LaIr3Si7 in R-3c, #167
functional: r2SCAN
average volume per atom: 15.7 A^3/atom

BaSr3P2Br2 in Cm
functional: r2SCAN+rVV10
average volume per atom: 32.7 A^3/atom

La2MgIr3Al4 in P-4m2
functional: r2SCAN
average volume per atom: 19.7 A^3/atom

WCo5Al4 in P4/mmm
functional: r2SCAN
average volume per atom: 11.8 A^3/atom

CaRh2Sb2 in P4/nmm
functional: r2SCAN
average volume per atom: 21.3 A^3/atom

Na2HgI4 in Fd-3m, #227
functional: r2SCAN+rVV10
average volume per atom: 37.2 A^3/atom

C20H34N4O4S2 in P-1, #2
functional: r2SCAN+rVV10
average volume per atom: 8.7 A^3/atom

Ba6Pt3Bi in P2_1/m, #11
functional: r2SCAN
average volume per atom: 39.0 A^3/atom

Ba2La2Cu2Fe2O11 in P4mm, #99
functional: r2SCAN+U
average volume per atom: 12.8 A^3/atom

Sr3MnNb2O9 in P-3m1, #164
functional: r2SCAN+U
average volume per atom: 13.3 A^3/atom

Ca2Pd7InP3 in I-4m2, #119
functional: r2SCAN
average volume per atom: 17.2 A^3/atom

Gd2Ag2SeS3 in Cm, #8
functional: r2SCAN
average volume per atom: 23.1 A^3/atom

Ba8Sr6Pt in R-3, #148
functional: r2SCAN
average volume per atom: 59.6 A^3/atom

MnAu14Ga in Amm2, #38
functional: r2SCAN
average volume per atom: 17.3 A^3/atom

CaZrB4 in P6/mmm, #191
functional: r2SCAN
average volume per atom: 11.2 A^3/atom

Sn6SbSe3S2 in C2/m
functional: r2SCAN+rVV10
average volume per atom: 26.2 A^3/atom

La2Fe2Co15 in R-3m, #166
functional: r2SCAN
average volume per atom: 13.3 A^3/atom

La2Al2GeS8 in Cmc2_1, #36
functional: r2SCAN
average volume per atom: 22.8 A^3/atom

Ni5Al3Si2 in Cmcm, #63
functional: r2SCAN
average volume per atom: 12.1 A^3/atom

CuSi64 in R-3m, #166
functional: r2SCAN
average volume per atom: 20.0 A^3/atom

Mn2Bi3 in R-3c
functional: r2SCAN
average volume per atom: 26.6 A^3/atom

Co2ZnIn in Pmmm, #47
functional: r2SCAN
average volume per atom: 14.1 A^3/atom

V(PO4)F in P-1
functional: r2SCAN+U
average volume per atom: 11.9 A^3/atom

Sr8Ga2P in C2/m, #12
functional: r2SCAN
average volume per atom: 43.4 A^3/atom

KEuFe4P4 in P4/mmm, #123
functional: r2SCAN
average volume per atom: 17.9 A^3/atom

RbBaVF6 in P3m1, #156
functional: r2SCAN+U
average volume per atom: 14.8 A^3/atom

Ti3Ru4Al in I4/mmm, #139
functional: r2SCAN
average volume per atom: 14.1 A^3/atom

Ti4AuZn3 in Pmma, #51
functional: r2SCAN
average volume per atom: 15.8 A^3/atom

La2Rh3IrAs4 in P-4m2, #115
functional: r2SCAN
average volume per atom: 18.6 A^3/atom

Lu3TaO7 in Pnma, #62
functional: r2SCAN
average volume per atom: 12.7 A^3/atom

MgAg4Al2 in R-3m
functional: r2SCAN
average volume per atom: 17.7 A^3/atom

CaPd2As2 in P4/nmm, #129
functional: r2SCAN
average volume per atom: 19.1 A^3/atom